Computed values

compound; case; functional; remark; result
bare (111)-oriented gold surface; ordered monolayer of the carboxylic acid C7HF5O2 (R-COOH → RCOO* + ½ H2, R = pentafluorophenyl), 3.43 molecules per nm², 2 per cell; BEEF-vdW on rev-vdW-DF2 geometries; "this kind of calculation missed its lab check; such changes were mostly too negative; without the herringbone reconstruction"; work function change upon coating 1.09 eV
bare (111)-oriented platinum surface; ordered monolayer of the alkyne C12H5F17 (R-C≡CH → RCC* + ½ H2, R = 1H,1H,2H,2H-perfluorodecyl), 3.75 molecules per nm², 1 per cell; optB88-vdW on rev-vdW-DF2 geometries; "this kind of calculation missed its lab check; such changes were mostly too negative; noisy by about 0.05 eV"; work function change upon coating -0.45 eV
pristine NiAl(110); ordered monolayer of the sulfonic acid C8H18O3S (R-SO3H → RSO3* + ½ H2, R = octyl), 3.46 molecules per nm², 2 per cell; optB88-vdW on rev-vdW-DF2 geometries; "this kind of calculation missed its lab check; such changes were mostly too negative; noisy by about 0.05 eV"; work function change upon coating -0.74 eV
hydroxylated wurtzite ZnO(0001), with 5.6 bridging OH per nm²; ordered monolayer of the aminosilane C14H16F17NSi (O-H* + R-SiMe2(NMe2) → O-SiMe2R* + HNMe2, R = 1H,1H,2H,2H-perfluorodecyl), 2.77 molecules per nm², 1 per cell; optB88-vdW on rev-vdW-DF2 geometries; "this kind of calculation missed its lab check; the polar slab has an unscreened field; such changes were mostly too negative"; work function shift relative to the uncoated surface, from the vacuum potential step in the absence of band bending 1.84 eV
unpassivated (0001) face of hexagonal La₂O₃; ordered monolayer of the sulfonic acid C18H38O3S (R-SO3H → RSO3* + H*, R = octadecyl, H* on a surface anion), 4.99 molecules per nm², 2 per cell; rev-vdW-DF2; "this kind of calculation missed its lab check; such changes were mostly too negative; includes a rearrangement of the surface"; work function shift relative to the uncoated surface, from the vacuum potential step in the absence of band bending -0.11 eV
bare (111)-oriented rhodium surface; ordered monolayer of the amine C10H6F17N (R-NH2 → RNH2*, R = 1H,1H,2H,2H-perfluorodecyl), 2.3 molecules per nm², 1 per cell; rev-vdW-DF2; "this kind of calculation missed its lab check; such changes were mostly too negative"; work function change upon coating -1.22 eV
bare (111)-oriented iridium surface; ordered monolayer of the alkyne C12H5F17 (R-C≡CH → RCC* + ½ H2, R = 1H,1H,2H,2H-perfluorodecyl), 3.14 molecules per nm², 2 per cell; BEEF-vdW on rev-vdW-DF2 geometries; "this kind of calculation missed its lab check; such changes were mostly too negative"; work function change upon coating -0.34 eV
bare rutile SnO2(110); ordered monolayer of the phosphonic acid C10H6F17O3P (R-PO(OH)2 → RPO3H* + H*, R = 1H,1H,2H,2H-perfluorodecyl, H* on a surface anion), 2.33 molecules per nm², 1 per cell; r2SCAN+rVV10 on rev-vdW-DF2 geometries; "this kind of calculation missed its lab check; sensitive to the slab's thickness; such changes were mostly too negative; protons moved, so the layer isn't quite the equation's product"; work function shift relative to the uncoated surface, from the vacuum potential step in the absence of band bending -0.01 eV
bare (111)-oriented palladium surface; ordered monolayer of the carboxylic acid C7H6O2 (R-COOH → RCOO* + ½ H2, R = phenyl), 3.81 molecules per nm², 2 per cell; rev-vdW-DF2; "this kind of calculation missed its lab check; r2SCAN+rVV10's magnetism here may be an artefact; such changes were mostly too negative"; work function change upon coating -1.43 eV
4H-SiC(0001), with one OH on each top Si atom; ordered monolayer of the silanetriol C7H10O3Si (O-H* + R-Si(OH)3 → O-Si(OH)2R* + H2O, R = benzyl), 4.07 molecules per nm², 2 per cell; BEEF-vdW on rev-vdW-DF2 geometries; "this kind of calculation missed its lab check; on the hexagonally stacked one of this polytype's two terraces; such changes were mostly too negative; the silanes aren't cross-linked; the uncoated slab has two close forms, which differ in work function"; work function shift relative to the uncoated surface, from the vacuum potential step in the absence of band bending 1.05 eV
clean θ-TaN(0001) (Ta-terminated); ordered monolayer of the carboxylic acid C11H5F17O2 (R-COOH → RCOO* + ½ H2, R = 1H,1H,2H,2H-perfluorodecyl), 2.69 molecules per nm², 1 per cell; r2SCAN+rVV10 on rev-vdW-DF2 geometries; "this kind of calculation missed its lab check; such changes were mostly too negative; a carboxylate has bent over, and binds through its carbon too"; work function change upon coating -1.24 eV
pristine AlN(101̄0); ordered monolayer of the thiol C11H22S (R-SH → RS* + H*, R = undec-10-enyl, H* on a surface anion), 4.32 molecules per nm², 2 per cell; r2SCAN+rVV10 on rev-vdW-DF2 geometries; "this kind of calculation missed its lab check; such changes were mostly too negative"; work function shift relative to the uncoated surface, from the vacuum potential step in the absence of band bending -0.06 eV
pristine TiC(100); ordered monolayer of the amine C4H11N (R-NH2 → RNH2*, R = butyl), 4.29 molecules per nm², 2 per cell; optB88-vdW on rev-vdW-DF2 geometries; "this kind of calculation missed its lab check; such changes were mostly too negative; noisy by about 0.05 eV"; work function change upon coating -2.21 eV
adsorbate-free monoclinic HfO₂(001) surface; ordered monolayer of the thiol C6HF5S (R-SH → RS* + H*, R = pentafluorophenyl, H* on a surface anion), 1.9 molecules per nm², 1 per cell; BEEF-vdW on rev-vdW-DF2 geometries; "this kind of calculation missed its lab check; such changes were mostly too negative; the surface may rebuild to a lower form; the reference surface relaxed to a lower form"; work function shift relative to the uncoated surface, from the vacuum potential step in the absence of band bending 0.49 eV
bare (100)-oriented copper surface; ordered monolayer of the alcohol C4H10O (R-OH → RO* + ½ H2, R = butyl), 5.26 molecules per nm², 2 per cell; r2SCAN+rVV10 on rev-vdW-DF2 geometries; "this kind of calculation missed its lab check; such changes were mostly too negative"; work function change upon coating -1.30 eV
adsorbate-free β-phase Ga₂O₃(010); ordered monolayer of the phosphonic acid C12H27O3P (R-PO(OH)2 → RPO3H* + H*, R = dodecyl, H* on a surface anion), 4.37 molecules per nm², 3 per cell; BEEF-vdW on rev-vdW-DF2 geometries; "this kind of calculation missed its lab check; such changes were mostly too negative; protons moved, so the layer isn't quite the equation's product"; work function shift relative to the uncoated surface, from the vacuum potential step in the absence of band bending -0.82 eV
pristine GaN(101̄0); ordered monolayer of the thiol C10H5F17S (R-SH → RS* + H*, R = 1H,1H,2H,2H-perfluorodecyl, H* on a surface anion), 2.03 molecules per nm², 1 per cell; rev-vdW-DF2; "this kind of calculation missed its lab check; such changes were mostly too negative"; work function shift relative to the uncoated surface, from the vacuum potential step in the absence of band bending 0.15 eV
bare WC(0001), ending in W; ordered monolayer of the amine C12H27N (R-NH2 → RNH2*, R = dodecyl), 5.47 molecules per nm², 2 per cell; optB88-vdW on rev-vdW-DF2 geometries; "this kind of calculation missed its lab check; such changes were mostly too negative; noisy by about 0.05 eV"; work function change upon coating -3.05 eV
bare ZrN(100); ordered monolayer of the carboxylic acid C5H10O2 (R-COOH → RCOO* + ½ H2, R = butyl), 3.18 molecules per nm², 1 per cell; r2SCAN+rVV10 on rev-vdW-DF2 geometries; "this kind of calculation missed its lab check; such changes were mostly too negative"; work function change upon coating 0.17 eV
bare (110)-oriented tantalum surface; ordered monolayer of the amine C4H11N (R-NH2 → RNH2*, R = butyl), 5.21 molecules per nm², 2 per cell; r2SCAN+rVV10 on rev-vdW-DF2 geometries; "this kind of calculation missed its lab check; such changes were mostly too negative"; work function change upon coating -3.18 eV
bare Ag(111); ordered monolayer of the phosphonic acid C11H25O3P (R-PO(OH)2 → RPO3H* + ½ H2, R = undecyl), 4.63 molecules per nm², 1 per cell; optB88-vdW on rev-vdW-DF2 geometries; "this kind of calculation missed its lab check; such changes were mostly too negative; noisy by about 0.05 eV"; work function change upon coating -0.72 eV
pristine RuAl(110); ordered monolayer of the thiol C6HF5S (R-SH → RS* + ½ H2, R = pentafluorophenyl), 3.99 molecules per nm², 2 per cell; BEEF-vdW on rev-vdW-DF2 geometries; "this kind of calculation missed its lab check; r2SCAN+rVV10's magnetism here may be an artefact; such changes were mostly too negative; a packing with broken molecules is lower, so the layer may not last"; work function change upon coating 0.50 eV
bare tetragonal SrTiO3(001), TiO2-ended; ordered monolayer of the phosphonic acid C12H27O3P (R-PO(OH)2 → RPO3H* + H*, R = dodecyl, H* on a surface anion), 4.95 molecules per nm², 3 per cell; rev-vdW-DF2; "this kind of calculation missed its lab check; such changes were mostly too negative; a proton has passed between the heads, so the equation gives their average form"; work function shift relative to the uncoated surface, from the vacuum potential step in the absence of band bending -0.77 eV
bare (0001)-oriented rhenium surface; ordered monolayer of the carboxylic acid C5H10O2 (R-COOH → RCOO* + ½ H2, R = butyl), 3.81 molecules per nm², 1 per cell; optB88-vdW on rev-vdW-DF2 geometries; "this kind of calculation missed its lab check; such changes were mostly too negative; noisy by about 0.05 eV"; work function change upon coating -1.36 eV